Calculated properties

Al(111) (clean surface), ordered monolayer of the phosphonic acid C8H19O3P (R-PO(OH)2 → RPO3* + H2, R = octyl), 4.84 molecules/nm², 1 per cell by r²SCAN+rVV10 on rev-vdW-DF2 geometries (remark: this kind of calculation missed its lab check; such changes were mostly too negative; a thicker slab binds a little more weakly; the molecules pull a cation off the surface, and may etch it) => work function shift ΔΦ on coating -1.90 eV
Ta(110) (clean surface), ordered monolayer of the alcohol C10H5F17O (R-OH → RO* + ½ H2, R = 1H,1H,2H,2H-perfluorodecyl), 2.61 molecules/nm², 1 per cell by BEEF-vdW on rev-vdW-DF2 geometries (remark: this kind of calculation missed its lab check; such changes were mostly too negative) => work function shift ΔΦ on coating -0.76 eV
clean hexagonal La2O3(0001), ordered monolayer of the phosphonic acid C18H39O3P (R-PO(OH)2 → RPO3H* + H*, R = octadecyl, H* on a surface anion), 4.99 molecules/nm², 2 per cell by optB88-vdW on rev-vdW-DF2 geometries (remark: this kind of calculation missed its lab check; such changes were mostly too negative; protons moved, so the layer isn't quite the equation's product; includes a rearrangement of the surface) => work function change upon coating (vacuum level shift, no band bending) 0.22 eV
Cu(110) (clean surface), ordered monolayer of the phosphonic acid C10H6F17O3P (R-PO(OH)2 → RPO3H* + ½ H2, R = 1H,1H,2H,2H-perfluorodecyl), 3.72 molecules/nm², 2 per cell by r²SCAN+rVV10 on rev-vdW-DF2 geometries (remark: this kind of calculation missed its lab check; such changes were mostly too negative; a thicker slab binds a little more weakly) => work function shift ΔΦ on coating 1.01 eV
OH/NH-terminated β-Si3N4(0001) (6.0 and 6.0 nm⁻², respectively), ordered monolayer of the silanetriol C7H10O3Si (O-H* + R-Si(OH)3 → O-Si(OH)2R* + H2O, R = benzyl), 2 molecules/nm², 1 per cell by r²SCAN+rVV10 on rev-vdW-DF2 geometries (remark: this kind of calculation missed its lab check; such changes were mostly too negative; the silanes aren't cross-linked) => work function change upon coating (vacuum level shift, no band bending) -0.79 eV
hydroxylated rutile SnO2(110), with 4.7 terminal OH and 4.7 bridging OH per nm², ordered monolayer of the silanetriol C12H28O3Si (O-H* + R-Si(OH)3 → O-Si(OH)2R* + H2O, R = dodecyl), 3.11 molecules/nm², 2 per cell by r²SCAN+rVV10 on rev-vdW-DF2 geometries (remark: this kind of calculation missed its lab check; sensitive to the slab's thickness; such changes were mostly too negative; the silanes aren't cross-linked) => work function change upon coating (vacuum level shift, no band bending) 0.26 eV
Pt(111) (clean surface), ordered monolayer of the phosphonic acid C8H19O3P (R-PO(OH)2 → RPO3* + H2, R = octyl), 3.75 molecules/nm², 1 per cell by rev-vdW-DF2 (remark: this kind of calculation missed its lab check; such changes were mostly too negative) => work function shift ΔΦ on coating -1.44 eV
Ru(0001) (clean surface), ordered monolayer of the carboxylic acid C12H22O2 (R-COOH → RCOO* + ½ H2, R = undec-10-enyl), 5.29 molecules/nm², 1 per cell by BEEF-vdW on rev-vdW-DF2 geometries (remark: this kind of calculation missed its lab check; such changes were mostly too negative) => work function shift ΔΦ on coating -1.32 eV
Ir(111) (clean surface), ordered monolayer of the alcohol C18H38O (R-OH → RO* + ½ H2, R = octadecyl), 5.24 molecules/nm², 1 per cell by r²SCAN+rVV10 on rev-vdW-DF2 geometries (remark: this kind of calculation missed its lab check; such changes were mostly too negative) => work function shift ΔΦ on coating -1.14 eV
bare tetragonal SrTiO3(001), SrO-ended, ordered monolayer of the sulfonic acid C8H18O3S (R-SO3H → RSO3* + H*, R = octyl, H* on a surface anion), 4.95 molecules/nm², 3 per cell by r²SCAN+rVV10 on rev-vdW-DF2 geometries (remark: this kind of calculation missed its lab check; such changes were mostly too negative) => work function change upon coating (vacuum level shift, no band bending) 2.16 eV
bare wurtzite ZnO(10-10), ordered monolayer of the carboxylic acid C8H8O2 (R-COOH → RCOO* + H*, R = benzyl, H* on a surface anion), 2.98 molecules per nm², 1 per cell by rev-vdW-DF2 (remark: this kind of calculation missed its lab check; such changes were mostly too negative) => work function change upon coating (vacuum level shift, no band bending) -0.83 eV
Co(0001) (clean surface), ordered monolayer of the phosphonic acid C11H26NO3P (R-PO(OH)2 → RPO3H* + ½ H2, R = 11-aminoundecyl), 4.76 molecules/nm², 1 per cell by rev-vdW-DF2 (remark: this kind of calculation missed its lab check; such changes were mostly too negative) => work function shift ΔΦ on coating -2.16 eV
Si(111) surface whose outermost atoms are each bonded to one terminal H, ordered monolayer of the alkene C9H10 (Si-H* + R-CH=CH2 → Si-CH2CH2R*, R = benzyl), 5.21 molecules/nm², 2 per cell by rev-vdW-DF2 (remark: this kind of calculation missed its lab check; such changes were mostly too negative) => work function change upon coating (vacuum level shift, no band bending) -0.76 eV
bare GaN(10-10), ordered monolayer of the thiol C7H8S (R-SH → RS* + H*, R = benzyl, H* on a surface anion), 3.04 molecules per nm², 1 per cell by optB88-vdW on rev-vdW-DF2 geometries (remark: this kind of calculation missed its lab check; such changes were mostly too negative) => work function change upon coating (vacuum level shift, no band bending) -1.12 eV
bare (001)-oriented monoclinic ZrO2 surface, ordered monolayer of the carboxylic acid C9H18O2 (R-COOH → RCOO* + H*, R = octyl, H* on a surface anion), 2.48 molecules/nm², 2 per cell by optB88-vdW on rev-vdW-DF2 geometries (remark: this kind of calculation missed its lab check; such changes were mostly too negative; the surface may rebuild to a lower form; includes a rearrangement of the surface) => work function change upon coating (vacuum level shift, no band bending) -1.42 eV
bare AlN(10-10), ordered monolayer of the phosphonic acid C18H39O3P (R-PO(OH)2 → RPO3H* + H*, R = octadecyl, H* on a surface anion), 3.24 molecules per nm², 1 per cell by rev-vdW-DF2 (remark: this kind of calculation missed its lab check; such changes were mostly too negative; protons moved, so the layer isn't quite the equation's product) => work function change upon coating (vacuum level shift, no band bending) 0.69 eV
Rh(111) (clean surface), ordered monolayer of the phosphonic acid C6H6F9O3P (R-PO(OH)2 → RPO3H* + ½ H2, R = 1H,1H,2H,2H-perfluorohexyl), 2.68 molecules/nm², 1 per cell by optB88-vdW on rev-vdW-DF2 geometries (remark: this kind of calculation missed its lab check; such changes were mostly too negative; noisy by about 0.05 eV) => work function shift ΔΦ on coating -0.06 eV
α-Al2O3 (surface orientation (1-102), no adsorbates), ordered monolayer of the phosphonic acid C12H27O3P (R-PO(OH)2 → RPO3H* + H*, R = dodecyl, H* on a surface anion), 4.11 molecules/nm², 1 per cell by BEEF-vdW on rev-vdW-DF2 geometries (remark: this kind of calculation missed its lab check; such changes were mostly too negative) => work function change upon coating (vacuum level shift, no band bending) -1.05 eV
clean (110) facet of RuAl, ordered monolayer of the phosphonic acid C11H26NO3P (R-PO(OH)2 → RPO3H* + ½ H2, R = 11-aminoundecyl), 3.19 molecules/nm², 2 per cell by optB88-vdW on rev-vdW-DF2 geometries (remark: this kind of calculation missed its lab check; r2SCAN+rVV10's magnetism here may be an artefact; such changes were mostly too negative; noisy by about 0.05 eV) => work function shift ΔΦ on coating -1.72 eV
TiO2(101) (anatase, clean surface), ordered monolayer of the phosphonic acid C7H9O3P (R-PO(OH)2 → RPO3H* + H*, R = benzyl, H* on a surface anion), 2.58 molecules/nm², 1 per cell by optB88-vdW on rev-vdW-DF2 geometries (remark: this kind of calculation missed its lab check; such changes were mostly too negative; protons moved, so the layer isn't quite the equation's product) => work function change upon coating (vacuum level shift, no band bending) -0.44 eV
clean (100) facet of MgO, ordered monolayer of the thiol C18H38S (R-SH → RS* + H*, R = octadecyl, H* on a surface anion), 3.79 molecules/nm², 1 per cell by rev-vdW-DF2 (remark: this kind of calculation missed its lab check; such changes were mostly too negative; protons moved, so the layer isn't quite the equation's product) => work function change upon coating (vacuum level shift, no band bending) -0.97 eV
Ti(0001) (clean surface), ordered monolayer of the carboxylic acid C9H18O2 (R-COOH → RCOO* + ½ H2, R = octyl), 5.39 molecules/nm², 2 per cell by r²SCAN+rVV10 on rev-vdW-DF2 geometries (remark: this kind of calculation missed its lab check; r2SCAN+rVV10's magnetism here may be an artefact; such changes were mostly too negative; a carboxylate has bent over, and binds through its carbon too; without spin, though the layer may be magnetic) => work function shift ΔΦ on coating -1.65 eV
Ni(111) (clean surface), ordered monolayer of the carboxylic acid C13H23F3O2 (R-COOH → RCOO* + ½ H2, R = 12,12,12-trifluorododecyl), 3.21 molecules/nm², 1 per cell by rev-vdW-DF2 (remark: this kind of calculation missed its lab check; such changes were mostly too negative) => work function shift ΔΦ on coating -0.48 eV
Pd(111) (clean surface), ordered monolayer of the carboxylic acid C7H6O2 (R-COOH → RCOO* + ½ H2, R = phenyl), 5.09 molecules/nm², 2 per cell by optB88-vdW on rev-vdW-DF2 geometries (remark: this kind of calculation missed its lab check; r2SCAN+rVV10's magnetism here may be an artefact; such changes were mostly too negative; noisy by about 0.05 eV; without spin, though the layer may be magnetic) => work function shift ΔΦ on coating -1.60 eV